First-principles data

InNaO in P4/mmm was studied in PBE, where its DOS within ~0.2 eV of EF equals 0.220 states/eV per atom and its average band velocity magnitude at EF equals 5.291 10⁵ m/s.
A15 V3Ga in Pm-3n (no spin) was studied in PBE, where its DOS within ~0.2 eV of EF equals 1.922 states/eV per atom and its energy relative to the solution obtained from ferromagnetic initial spins equals 1.09 meV per V atom.
CeMg in Pm-3m (under uniaxial strain of +2.4% in the [001] direction) was studied in PBE (remark: doubtful), where its DOS within ~0.2 eV of EF equals 2.875 states/eV per atom.
AuZn in Pm-3m (on the lattice of MnZn) was studied in PBE, where its DOS within ~0.2 eV of EF equals 0.209 states/eV per atom and its average band velocity magnitude at EF equals 15.06 10⁵ m/s.
NiGe in Pm-3m was studied in r²SCAN, where its DOS within ~0.2 eV of EF equals 0.490 states/eV per atom and its average band velocity magnitude at EF equals 6.674 10⁵ m/s.
Within PBEsol, NbTi2VSi4 in Pmmm is found to have a DOS within ~0.2 eV of EF of 0.606 states/eV per atom.
Within r²SCAN, B2 BeCo is found to have a DOS within ~0.2 eV of EF of 0.867 states/eV per atom, an average band velocity magnitude at EF of 3.478 10⁵ m/s, a spin polarization near the Fermi level of -77.87 % and a maximum atom-resolved spin moment of 0.794 μB.
Within PW91, SiC in Pmma is found to have a DOS within ~0.2 eV of EF of 0.238 states/eV per atom and an average band velocity magnitude at EF of 7.439 10⁵ m/s.
Within revPBE, Li3Zr2Ir3B in R3m (-2.25% [0001] uniaxial strain, lateral dimensions fixed) is found to have a DOS within ~0.2 eV of EF of 0.565 states/eV per atom.
In3GaAsBi3 in Pmm2 (in the unit cell of In3GaAsSb3) was studied in PBEsol (remark: doubtful), where its DOS within ~0.2 eV of EF equals 0.102 states/eV per atom.
Pt3TeSe5 in Cm ((010) biaxial strain, ε = +1.6%) was studied in PBE+D3(BJ), where its DOS within ~0.2 eV of EF equals 0.287 states/eV per atom, its strain-induced change in total energy equals 4.274 meV per atom and its mean in-plane normal stress in the tension-positive convention equals 2.036 GPa.
Within GFN1-xTB (tight binding), GeCSi6 in R3 (-2% biaxial strain in the (0001) plane) is found to have a DOS within ~0.2 eV of EF of 0.238 states/eV per atom, a strain-induced change in total energy of 6.088 meV per atom and a mean in-plane normal stress in the tension-positive convention of -2.780 GPa.
A 2D slab of NbWSe4 was studied in rev-vdW-DF2, where its DOS within ~0.2 eV of EF equals 0.604 states/eV per atom.
Within PBE, HfW3Si3Ge in Pm is found to have a DOS within ~0.2 eV of EF of 0.431 states/eV per atom.
Within PBE, AlSb in I-4m2 is found to have a DOS within ~0.2 eV of EF of 0.399 states/eV per atom, an average band velocity magnitude at EF of 11.35 10⁵ m/s and an energy difference ΔE with respect to the zincblende phase of 255.1 meV per atom.
Ti3Ni3GeSi2 in P-62m was studied in PBEsol, where its DOS within ~0.2 eV of EF equals 0.617 states/eV per atom.